Computed values

crystal & case & theory & remark & result \\
\hline
reduced-density amorphous InGaZnO$_{4}$ (ρ = 5.53 g cm⁻³) & In atom (neighbours O at 2.10, 2.11 and 2.11 Å; nearest metal Zn at 2.74 Å; 2.06 Å from the defect) with the most spin in its sphere at an O vacancy holding one H (charge 0; as H on metal; the missing O was bonded to 2 In, 1 Ga and 1 Zn; nearest metals Zn at 1.6 Å, In at 2.1 Å, In at 2.7 Å, Ga at 3.2 Å and Zn at 3.5 Å) & LAK on r²SCAN geometries & not checked against measurements; a learned potential made the glass; the isotropic part lacks core polarization; this form is never the stable one in HSE06 & isotropic part of the ¹¹⁵In hyperfine tensor 5342 MHz; ¹¹⁵In hyperfine coupling tensor principal component (smallest in magnitude) 5234 MHz; ¹¹⁵In HFCC (intermediate-magnitude principal component) 5237 MHz; A$_{max}$(¹¹⁵In) (hyperfine principal value of largest magnitude) 5553 MHz \\
Cl/Si(100)-(2×1) with Cl-Si-Si-Cl dimers & etch step (*Si)2(*SiCl)SnCl + HCl(g) → (*Si)2SnCl2 + *SiHCl (HCl breaking the Sn-Si dimer bond; Sn in place of the reacting Si atom), 1.18 nm² surface cell & transition-state theory on HSE06-D3(BJ)//r²SCAN+rVV10 with a ωB97M-V cluster correction & r2SCAN+rVV10 missed its lab check on barriers & log₁₀[r(1 Torr, 25 °C)/s⁻¹] for reaction from the gas phase (r per free site) -26.4; log₁₀[r(1 Torr, 250 °C)/s⁻¹] for reaction from the gas phase (r per free site) -13.9; log₁₀[r(1 Torr, 600 °C)/s⁻¹] for reaction from the gas phase (r per free site) -7.1; common logarithm of the rate coefficient in s⁻¹ for crossing the barrier from the adsorbed state at 25 °C -19.8; common logarithm of the rate coefficient in s⁻¹ for crossing the barrier from the adsorbed state at 250 °C -6.4 \\
an extra Zn atom in amorphous Ta2N & relaxed from the largest voids, mean over sites & RPBE on r²SCAN geometries & not checked against measurements; a learned potential made the glass; the glass settled further at some sites & formation energy in the Zn-rich limit (bulk Zn reference) 0.23 eV \\
non-crystalline Ga-Zn oxide of metal composition Ga:Zn = 1:2 & O atom (bonded to 1 Ga and 2 Zn at 1.85 to 1.94 Å), defect-free quenched configuration #1 & LAK on r²SCAN geometries & such values missed their lab check; a learned potential made the glass & ¹⁷O quadrupole coupling C_Q (eQV_zz/h) 4.65 MHz \\
pristine Cu(111) & reaction Ru(tmm)(CO)3 → Ru(CO)3* + tmm* (Ru(tmm)(CO)3 = tricarbonyl(trimethylenemethane)ruthenium) at a full inhibitor layer of 2,2,6,6-tetramethyl-3,5-heptanedione (enol) (bound by Hthd → C11H19O2* + ½ H2; 1.3 per nm²), supercell area 1.48 nm², p$_{gas}$ = 10 Pa & transition-state theory on r²SCAN+rVV10 & not checked against measurements; from a constrained structure, not a true saddle; the inhibitors move aside, over an unknown barrier; the top may be a constrained point on the way into the layer; with estimated vibrations & Arrhenius activation energy of the surface reaction starting from the adsorbed state at 250 °C 0.95 eV; base-10 logarithm of the Arrhenius A factor for reaction from the adsorbed precursor state in s⁻¹ at 250 °C 13.1; log10(k/s⁻¹) from the adsorbed state at 250 °C 4.0; log k$_{b}$ (base 10, backward reaction, s⁻¹) at 250 °C -2.7; decadic logarithm of the reaction probability per incident molecule at 250 °C -6.9 \\
H* on clean rutile SnO$_{2}$(110) & adsorbate density 0.78 nm^-2 & RPBE-D3//r²SCAN+rVV10 & not checked against measurements; a self-trapped state could be lower; the gap nearly closes, so it's sensitive to the cell and method; depends on the slab's thickness & E$_{ad}$ (negative values indicate attraction to the surface) -3.60 eV; ΔE$_{ads}$ relative to ½ H$_{2}$(g) -1.31 eV \\
Al(CH$_{3}$CH(CH$_{2}$)CH$_{3}$)2F(ads) on aluminum/rhodium-terminated RhAl(110) & - & rev-vdW-DF2 & this method missed its lab check & adsorption energy, with more negative values meaning stronger binding -2.11 eV; E$_{form}$ using solid Al and CH$_{4}$, HF and H$_{2}$ gases as references 1.69 eV \\
amorphous HfO2 with 6.7 OH per nm² & reaction C6H11O* + H* → C6H12O at a full inhibitor layer of 3-hexyne (bound by hexyne + H* → C6H11*; 2.5 per nm²), 1.19 nm² cell & optB88-vdW//r²SCAN+rVV10 & r2SCAN+rVV10 missed its lab check on layers' densities and losses; one patch of a glass that a learned potential made & energy barrier 0.61 eV; reaction energy before product desorption 0.39 eV; reaction energy to the separated products 1.75 eV; desorption energy of the gaseous by-product 1.36 eV \\
clean (001) surface of C54-TiSi$_{2}$ & reaction Hf(NMe2)4 → C8H23HfN4* + H* (by C-H scission; Hf(NMe2)4 = tetrakis(dimethylamido)hafnium) at a full inhibitor layer of 3-hexyne (bound by hexyne → C6H9* + H*; 2.6 per nm²), supercell area 1.57 nm², p$_{gas}$ = 10 Pa & transition-state theory on optB88-vdW//r²SCAN+rVV10 & not checked against measurements; a product has no bond to the surface, and might desorb; assumes that the H is carried off; the slab has a lower form; with estimated vibrations & log₁₀ of the net reaction rate per surface site (s⁻¹) at 150 °C, side reactions ignored -17.0; log₁₀ of the net reaction rate per surface site (s⁻¹) at 250 °C, side reactions ignored -15.2; log₁₀ of the net reaction rate per surface site (s⁻¹) at 350 °C, side reactions ignored -13.9 \\
amorphous SiO$_{2}$ surface with an OH density of 4.1 nm⁻² & tricarbonyl(trimethylenemethane)ruthenium adsorbed on a full inhibitor layer of acetic acid (bound by AcOH + OH* → C2H3O2* + H2O; 3.4 per nm²), supercell area 1.45 nm², p$_{gas}$ = 10 Pa & transition-state theory on ωB97M-V//r²SCAN+rVV10 & not checked against measurements; one patch of a glass that a learned potential made; the slab has a lower form; with estimated vibrations & common logarithm of the fraction of sites occupied by the intact molecule at equilibrium at 250 °C, disregarding reactions -8.1 \\
non-crystalline In-Ga oxide of metal composition In:Ga = 1:2 & O atom (bonded to 3 Ga; 3.21 Å from the defect) at interstitial H (charge +1; as a hydroxyl; nearest metals Ga at 2.4 Å, Ga at 2.4 Å, Ga at 2.7 Å, Ga at 2.8 Å and Ga at 3.0 Å) & LAK on r²SCAN geometries & such values missed their lab check; a learned potential made the glass; includes a lasting rearrangement of the glass & ¹⁷O quadrupole coupling C_Q (eQV_zz/h) 3.60 MHz \\
zinc-blende Si$_{0.5}$Ge$_{0.5}$ & nearest-neighbor H$_{\mathrm{i}}$–O$_{\mathrm{i}}$ pair, ordered alloy, charge state 0, S = 1/2, approximately Cs symmetry & PBEsol on HSE06 geometries & this charge is never the stable one & net spin magnetization summed over all Ge sites 0.60 electrons; net spin magnetization summed over all H sites 0.01 electrons; net spin magnetization summed over all O sites 0.04 electrons; net spin magnetization summed over all Si sites 0.36 electrons \\